DFT results

Formula	Symmetry	System	Method	Remark	Surface energy [J m-2]
Sc-Zr-Zn compound ScZr2Zn5	I4/mmm	(100) surface, 6.6 Å film	PET-MAD-S 1.6 (machine-learned potential)	-	1.57
(001) CuMoO4-III surface	P-1	17.4 Å film	LDA	not the ground state; doubtful: it includes the strain energy of another functional's geometry	0.82
(100) Cd4S4TeZn surface	I-4m2	6.2 Å film	GGA-PBEsol	doubtful: the cells may differ in a second way, such as a distortion that only some of them made, so their differences needn't come from the stated change	0.41
Ni-Cu compound Ni5Cu	P4/mmm	(110) surface, 5.2 Å film	r²SCAN	-	2.46
Sc-Ni-Zn-Ga compound Sc4Ni2ZnGa	R-3m	(10-10) surface, 3.9 Å film	GGA-PBEsol	-	1.53
Sr-Rh-Ag compound Sr4RhAg2	C2/m	(110) surface, 4.4 Å film	HSE	doubtful: it includes the strain energy of another functional's geometry	0.53
(100) Al2As2In3P3 surface	Imm2	8.2 Å film	r²SCAN	-	0.73
Sc2Ag2SnS6	C2/m	(010) surface, 5.6 Å film	GGA-PBEsol	-	0.98
(110) CrB-type GeY surface	-	15.8 Å film	mBEEF	doubtful: it includes the strain energy of another functional's geometry	1.52
(010) AsGaInP surface	Pmm2	10.2 Å film	optPBE-vdW	doubtful: it includes the strain energy of another functional's geometry	0.67
(11-20) CaLaPTe surface	R3m	15.1 Å film	r²SCAN	-	0.94
SrLaPt2As2	P-3m1	(11-20) surface, 4.3 Å film	PET-OMat-S (machine-learned potential)	-	0.83